Calculated properties

Ga2Na2GeS6 [Fdd2], neutral Na self-interstitial (Na_i), supercell of 44 atoms | BEEF-vdW | net spin moment of the cell 1 μB | largest spin moment on one atom 0.190 μB
LiNbO3-type ZnGeO3 [R3c], Cu substituting for Zn, 1 in 8 | rVV10+U | net spin moment of the cell 0.998 μB | largest spin moment on one atom 0.592 μB
PtN2 [Pa-3], F substituting for N, 1 in 16 | r²SCAN (remark: doubtful: the moment doesn't fit the electron count, so bands are partly filled on this k-mesh) | net spin moment of the cell 1.125 μB | largest spin moment on one atom 0.720 μB
antifluorite Mg2Ge [Fm-3m], Au-on-Mg substitution (AuMg), site fraction 1/16 | r²SCAN (remark: doubtful: the moment doesn't fit the electron count, so bands are partly filled on this k-mesh) | net spin moment of the cell 0.777 μB | largest spin moment on one atom 0.073 μB
MgS2O7 [P-1], Sb substituting for Mg (site 1 of 2), 25% Sb | HLE17 | net spin moment of the cell 1 μB | largest spin moment on one atom 0.463 μB
K2NiF4-type ZrBa2O4, Ta-on-Ba substitution (TaBa), site fraction 1/10 | SOGGA (remark: doubtful: the moment doesn't fit the electron count, so bands are partly filled on this k-mesh) | net spin moment of the cell 2.78 μB | largest spin moment on one atom 0.157 μB
Zr3HfO8 [I-42m], Nb-on-Zr substitution (NbZr) (site 2 of 2), site fraction 1/12 | GGA-PBEsol | net spin moment of the cell 0.998 μB | largest spin moment on one atom 0.713 μB
Al3Ga2N2P3 [P1], neutral Ga-site vacancy (VGa) (next to 3 N and 1 P), supercell of 30 atoms | GGA-PBEsol (remark: doubtful) | net spin moment of the cell 0.405 μB | largest spin moment on one atom 0.058 μB
Fe13Ge3 [Pm-3m], Ga substituting for Fe (site 4 of 4), 1 in 26 | r²SCAN (remark: doubtful) | net spin moment of the cell 63.23 μB
Al2In3N5 [Imm2], neutral Al-site vacancy (VAl), supercell of 30 atoms | r²SCAN+rVV10 | net spin moment of the cell 3 μB | largest spin moment on one atom 0.675 μB
ZrNb2Fe9 [R-3m], neutral Fe-on-Nb antisite, 36-atom cell | HSE | net spin moment of the cell 62.01 μB | largest spin moment on one atom 3.242 μB
AuMgF5 [P-1], neutral Mg-site vacancy (VMg), supercell of 28 atoms | r²SCAN+D3(BJ) | net spin moment of the cell 2 μB | largest spin moment on one atom 0.470 μB
ZrLi2K2Te4 [C2], Y-on-Zr substitution (YZr), site fraction 1/4 | r²SCAN+rVV10 (remark: doubtful) | net spin moment of the cell 0.224 μB | largest spin moment on one atom 0.043 μB
fcc Ir [Fm-3m], substitutional Co impurity (CoIr), 3.7% Co-doped | optB88-vdW (remark: doubtful) | net spin moment of the cell 0.513 μB | largest spin moment on one atom 0.326 μB
Cu6Ni6La [C2/m], Co-on-Ni substitution (CoNi) (12-fold site), site fraction 1/12 | HSEsol (remark: doubtful) | net spin moment of the cell 9.064 μB
GeS, Al-on-Ge substitution (AlGe) in a sheet, site fraction 1/16 | r²SCAN | net spin moment of the cell 1 μB | largest spin moment on one atom 0.216 μB
CdAt2 [R-3m], neutral At-on-Cd antisite (site 1 of 2), 24-atom cell | PBEsol+SOC (remark: doubtful) | net spin moment of the cell 0.448 μB | largest spin moment on one atom 0.117 μB | largest orbital moment on one atom, in size 0.089 μB
ThS2 [Fm-3m], neutral Th-site vacancy (VTh), supercell of 48 atoms | GGA-PBEsol (remark: doubtful: the moment doesn't fit the electron count, so bands are partly filled on this k-mesh) | net spin moment of the cell 3.281 μB | largest spin moment on one atom 0.267 μB
ZrHfO4 [P-4m2], Ta-on-Hf substitution (TaHf), 12.5% Ta doping, +1.2% biaxial strain in the (001) plane | revTPSS | net spin moment of the cell 0.926 μB | largest spin moment on one atom 0.544 μB
Zr3SiO8 [I-42m], N-on-O substitution (NO) (4-fold site), site fraction 1/32 | r²SCAN | net spin moment of the cell 1 μB | largest spin moment on one atom 0.564 μB
Ga4Al2N5P [R3], C substituting for N (site 3 of 3), 1 in 10 | r²SCAN (remark: doubtful: the moment doesn't fit the electron count, so bands are partly filled on this k-mesh) | net spin moment of the cell 0.747 μB | largest spin moment on one atom 0.171 μB
BiAuNa2 [Cmcm], Sn-on-Bi substitution (SnBi), site fraction 1/8 | vdW-DF2 (remark: doubtful) | net spin moment of the cell 0.407 μB | largest spin moment on one atom 0.069 μB
β-TiAl2O5 [Cmcm], Zn-on-Al substitution (ZnAl), site fraction 1/12 | GGA-PBEsol | net spin moment of the cell 1 μB | largest spin moment on one atom 0.208 μB
VAg3S3Se [R3m], Cd-on-Ag substitution (Cd_Ag), site fraction 1/12 | r²SCAN+rVV10 | net spin moment of the cell 1 μB | largest spin moment on one atom 0.864 μB